DFT results

Crystal  Symmetry  Theory  Result
Mo2NiPbO8  P-3m1  r²SCAN+U  average volume of lead atoms by Bader partitioning 21.1 Å³; average volume of nickel atoms by Bader partitioning 8.7 Å³; average volume of molybdenum atoms by Bader partitioning 11.1 Å³; average volume of oxygen atoms by Bader partitioning 16.5 Å³
InPtYb  P-62m  DFT-r2SCAN  average volume of ytterbium atoms by Bader partitioning 16.0 Å³; average volume of platinum atoms by Bader partitioning 27.8 Å³; average volume of indium atoms by Bader partitioning 21.1 Å³
SnAl4Ag3Ca2  P-4m2  DFT-r2SCAN  average volume of calcium atoms by Bader partitioning 15.0 Å³; average volume of silver atoms by Bader partitioning 30.5 Å³; average volume of aluminum atoms by Bader partitioning 15.1 Å³; average volume of tin atoms by Bader partitioning 31.6 Å³
SnCuSm  P63/mmc  DFT-r2SCAN  average volume of samarium atoms by Bader partitioning 20.0 Å³; average volume of copper atoms by Bader partitioning 18.6 Å³; average volume of tin atoms by Bader partitioning 30.0 Å³
LaCuAgIn  F-43m  DFT-r2SCAN  average volume of lanthanum atoms by Bader partitioning 21.5 Å³; average volume of copper atoms by Bader partitioning 19.3 Å³; average volume of silver atoms by Bader partitioning 22.4 Å³; average volume of indium atoms by Bader partitioning 24.1 Å³
C6H7Br2NO  P21/c  r²SCAN+rVV10  average volume of carbon atoms by Bader partitioning 8.5 Å³; average volume of hydrogen atoms by Bader partitioning 5.9 Å³; average volume of oxygen atoms by Bader partitioning 17.3 Å³; average volume of nitrogen atoms by Bader partitioning 21.8 Å³; average volume of bromine atoms by Bader partitioning 34.1 Å³
Ca2NiRh  R3m  r²SCAN+rVV10  average volume of calcium atoms by Bader partitioning 24.7 Å³; average volume of nickel atoms by Bader partitioning 22.6 Å³; average volume of rhodium atoms by Bader partitioning 33.5 Å³
LaBaO2I  P21/m  r²SCAN+rVV10  average volume of barium atoms by Bader partitioning 27.5 Å³; average volume of lanthanum atoms by Bader partitioning 22.0 Å³; average volume of oxygen atoms by Bader partitioning 17.0 Å³; average volume of iodine atoms by Bader partitioning 53.9 Å³
SnAuRhNi  F-43m  DFT-r2SCAN  average volume of nickel atoms by Bader partitioning 11.9 Å³; average volume of rhodium atoms by Bader partitioning 16.0 Å³; average volume of gold atoms by Bader partitioning 17.9 Å³; average volume of tin atoms by Bader partitioning 15.7 Å³
Ac5KS8  I-4  r²SCAN+rVV10  average volume of potassium atoms by Bader partitioning 18.6 Å³; average volume of actinium atoms by Bader partitioning 23.8 Å³; average volume of sulfur atoms by Bader partitioning 29.0 Å³
Mg8RhIr2  Immm  DFT-r2SCAN  average volume of magnesium atoms by Bader partitioning 6.5 Å³; average volume of rhodium atoms by Bader partitioning 47.1 Å³; average volume of iridium atoms by Bader partitioning 46.5 Å³
Pt2RhGa  P4/mmm  DFT-r2SCAN  average volume of platinum atoms by Bader partitioning 16.6 Å³; average volume of rhodium atoms by Bader partitioning 14.5 Å³; average volume of gallium atoms by Bader partitioning 10.4 Å³
indium  P4132  DFT-r2SCAN  average volume of indium atoms by Bader partitioning 27.1 Å³
Zn8PdTi2  C2/m  DFT-r2SCAN  average volume of titanium atoms by Bader partitioning 12.0 Å³; average volume of palladium atoms by Bader partitioning 17.8 Å³; average volume of zinc atoms by Bader partitioning 14.7 Å³
CoCuTl2F6  I4/mmm  r²SCAN+U  average volume of thallium atoms by Bader partitioning 24.0 Å³; average volume of copper atoms by Bader partitioning 8.9 Å³; average volume of cobalt atoms by Bader partitioning 9.1 Å³; average volume of fluorine atoms by Bader partitioning 12.4 Å³
C16H12F16I2N2  P-1  r²SCAN+rVV10  average volume of carbon atoms by Bader partitioning 6.5 Å³; average volume of hydrogen atoms by Bader partitioning 6.6 Å³; average volume of nitrogen atoms by Bader partitioning 22.5 Å³; average volume of iodine atoms by Bader partitioning 45.8 Å³; average volume of fluorine atoms by Bader partitioning 14.3 Å³
Au2CaF12  C2  r²SCAN+rVV10  average volume of calcium atoms by Bader partitioning 11.9 Å³; average volume of gold atoms by Bader partitioning 11.3 Å³; average volume of fluorine atoms by Bader partitioning 14.6 Å³
Pt3Co  Pm-3m  DFT-r2SCAN  average volume of cobalt atoms by Bader partitioning 9.7 Å³; average volume of platinum atoms by Bader partitioning 16.1 Å³
AlCuPdCa  R3m  DFT-r2SCAN  average volume of calcium atoms by Bader partitioning 15.1 Å³; average volume of palladium atoms by Bader partitioning 30.4 Å³; average volume of copper atoms by Bader partitioning 22.0 Å³; average volume of aluminum atoms by Bader partitioning 12.4 Å³
ZrAgZn11  C2/m  DFT-r2SCAN  average volume of zirconium atoms by Bader partitioning 16.8 Å³; average volume of silver atoms by Bader partitioning 17.6 Å³; average volume of zinc atoms by Bader partitioning 14.5 Å³
Lu2K3As3  P21/m  r²SCAN+rVV10  average volume of potassium atoms by Bader partitioning 25.4 Å³; average volume of lutetium atoms by Bader partitioning 18.1 Å³; average volume of arsenic atoms by Bader partitioning 52.5 Å³
Mo4Hf9As  P63/mmc  DFT-r2SCAN  average volume of hafnium atoms by Bader partitioning 18.6 Å³; average volume of molybdenum atoms by Bader partitioning 22.2 Å³; average volume of arsenic atoms by Bader partitioning 25.1 Å³
Al3Ni3ZrSc2  Amm2  DFT-r2SCAN  average volume of scandium atoms by Bader partitioning 11.0 Å³; average volume of zirconium atoms by Bader partitioning 14.5 Å³; average volume of nickel atoms by Bader partitioning 23.1 Å³; average volume of aluminum atoms by Bader partitioning 12.0 Å³
Ti2CrNa3S6  C2/m  DFT-r2SCAN  average volume of sodium atoms by Bader partitioning 8.8 Å³; average volume of chromium atoms by Bader partitioning 9.7 Å³; average volume of titanium atoms by Bader partitioning 9.7 Å³; average volume of sulfur atoms by Bader partitioning 27.0 Å³
MgGa2TeSe6  C2/c  r²SCAN+rVV10  average volume of magnesium atoms by Bader partitioning 6.2 Å³; average volume of gallium atoms by Bader partitioning 14.3 Å³; average volume of tellurium atoms by Bader partitioning 24.4 Å³; average volume of selenium atoms by Bader partitioning 31.6 Å³
GaAgP2S6  Pbca  r²SCAN+rVV10  average volume of silver atoms by Bader partitioning 20.9 Å³; average volume of gallium atoms by Bader partitioning 12.4 Å³; average volume of phosphorus atoms by Bader partitioning 11.1 Å³; average volume of sulfur atoms by Bader partitioning 28.4 Å³
Sn3YBa4O12  Im-3m  DFT-r2SCAN  average volume of barium atoms by Bader partitioning 22.7 Å³; average volume of yttrium atoms by Bader partitioning 11.5 Å³; average volume of tin atoms by Bader partitioning 9.7 Å³; average volume of oxygen atoms by Bader partitioning 13.9 Å³
SrVH2O  I4/mcm  DFT-r2SCAN  average volume of strontium atoms by Bader partitioning 16.4 Å³; average volume of vanadium atoms by Bader partitioning 10.8 Å³; average volume of oxygen atoms by Bader partitioning 13.3 Å³; average volume of hydrogen atoms by Bader partitioning 8.1 Å³
In2SrBa6  C2/m  DFT-r2SCAN  average volume of barium atoms by Bader partitioning 50.0 Å³; average volume of strontium atoms by Bader partitioning 29.6 Å³; average volume of indium atoms by Bader partitioning 63.6 Å³
RaNa2As4  C2/c  r²SCAN+rVV10  average volume of sodium atoms by Bader partitioning 10.0 Å³; average volume of radium atoms by Bader partitioning 33.8 Å³; average volume of arsenic atoms by Bader partitioning 33.7 Å³
Ga4Mg2Ba3  C2/m  DFT-r2SCAN  average volume of barium atoms by Bader partitioning 31.7 Å³; average volume of magnesium atoms by Bader partitioning 13.7 Å³; average volume of gallium atoms by Bader partitioning 37.2 Å³
AuSbSe  C2/c  r²SCAN+rVV10  average volume of gold atoms by Bader partitioning 23.6 Å³; average volume of antimony atoms by Bader partitioning 24.5 Å³; average volume of selenium atoms by Bader partitioning 25.4 Å³